Formula; Symmetry; Case; Method; Remark; Surface energy per unit area [J m⁻²]
beta-tin(IV) nitride; -; (0001) slab, 5.2 Å slab; RPBE; doubtful: it includes the strain energy of another functional's geometry; 1.27
CoNiAl2; P4/mmm, #123; (110) slab, 4.1 Å slab; SevenNet-0 (machine-learned potential); -; 1.78
gamma-TiCu; P4/nmm; (100) surface, 7.8 Å film; DFT-r2SCAN; doubtful: it includes the strain energy of another functional's geometry; 2.26
rocksalt barium monoxide; -; (001) slab, 8.4 Å slab; DFT-r2SCAN; -; 0.44